First-principles data

Formula  Symmetry  Functional  Remark  Result
CdSb₂Se₄  C2/m  HSE06  -  calculated E_g^dir 1.31 eV; calculated SOC-corrected band gap 0.97 eV; calculated smallest direct gap including spin–orbit coupling (SOC) 1.27 eV
NpTlGeO₅  C2/c  HSE06  -  calculated E_g^dir 2.56 eV
Zn₅Sr  Pnma  r²SCAN  metallic, and in good metals electrons carry most of the heat  electron thermal conductivity k_e at 300 K (WF law) 20 W/m-K; Pugh's ratio B/G 1.80; longitudinal acoustic velocity 4.23 km/s; speed of sound (transverse waves) 2.39 km/s; Debye-averaged speed of sound 2.66 km/s; Debye characteristic temperature 298 K; minimum lattice thermal conductivity 0.71 W/m-K
Ta₂Cu₃Tl₃S₈  C2  r2SCAN+rVV10  -  band-gap shift per unit pressure -75.8 meV/GPa; calculated volumetric deformation potential of the energy gap 1.79 eV; calculated direct band gap deformation potential ∂E_g,dir/∂ln V 1.78 eV; bulk modulus −V(∂P/∂V) 23.6 GPa
Ni₂ZnF₆  P4₂/mnm  r2SCAN+U  -  net magnetization 0.00 μB per atom
NaGdCl4  P-1  r2SCAN+rVV10  -  second-order elastic constant C44 11.3 GPa; second-order elastic constant C55 14.2 GPa; second-order elastic constant C66 15.8 GPa; second-order elastic constant C14 -0.2 GPa; second-order elastic constant C15 -3.0 GPa; second-order elastic constant C16 -9.7 GPa
C₃₀H₃₀O₄  P-1  r2SCAN+rVV10  -  average QTAIM charge of C 0.08 e; average QTAIM charge of H 0.08 e; average QTAIM charge of O -1.20 e
Pt₉SrBa₂  R-3m  r²SCAN  -  density of states at the Fermi level 0.58 per eV per atom
Ir₅Y₂B₄  Fmmm  r²SCAN  -  mean interband ε″ (800–2500 nm) 16
K₂Fe(SO₄)₂·2H₂O  P-1  r2SCAN+U  -  electric field gradient V_zz at S -1.53 ×10²¹ V/m²; (V_xx − V_yy)/V_zz at the S site 0.87; magnitude of the S quadrupole coupling constant 2.56 MHz; highest nuclear quadrupole resonance frequency of sulfur 1.43 MHz
C₃H₆N₂O  I4₁/a  r2SCAN+rVV10  -  hole eff. mass (ab plane) 4.6 m₀; m_h* (∥ c) 7.7 m₀
CrLaS₃  Pnma  r²SCAN  -  cell volume per atom 19.8 A^3/atom